Q: What does r2SCAN+rVV10 give for substitutional Ru on the Cu site (Ru_Cu) in Cu4IrNb (F-43m) (1 of 16 replaced)?
A: The density of states within about 0.4 eV of the Fermi level is 0.428 states/eV per atom.

Q: What does WC give for substitutional Pb on the Sn site (Pb_Sn) in SnZr6Mg (P-6m2) (1 of 6 replaced)?
A: The density of states within about 0.4 eV of the Fermi level is 0.960 states/eV per atom.

Q: What does MS-B86bl give for neutral B at an interstitial site (B_i) in CuYSi (Pmmm) (24 atoms per supercell)?
A: The density of states within about 0.4 eV of the Fermi level is 0.459 states/eV per atom.

Task: estimate the HSE12 result for substitutional In on the Ru site (In_Ru) in marcasite-type ruthenium dinitride (1 of 8 replaced).
Answer: density of states within about 0.4 eV of the Fermi level 0.107 states/eV per atom

Task: estimate the r2SCAN+rVV10 result for Cu2AsSe2S (Cmc21).
Answer: density of states within about 0.4 eV of the Fermi level 0.514 states/eV per atom

Q: What does DFT (LDA) give for Ni12SrB6 (R-3m)?
A: The density of states within about 0.4 eV of the Fermi level is 0.503 states/eV per atom.

Q: What does DFT-PBEsol give for Ag3Sc3Mg2 (P-1) (remark: doubtful: it relaxed to a cell whose proportions differ from the given one's by over 8%)?
A: The density of states within about 0.4 eV of the Fermi level is 0.888 states/eV per atom.

Task: estimate the DFT-r2SCAN result for a neutral Ag vacancy (V_Ag) in In2AgSr (Cmcm) (32 atoms per supercell).
Answer: density of states within about 0.4 eV of the Fermi level 0.387 states/eV per atom